Mg6SeTe5 (Cm) was studied in r²SCAN (remark: doubtful: it includes the strain energy of another functional's geometry), where its E_f equals -1.12 eV per atom.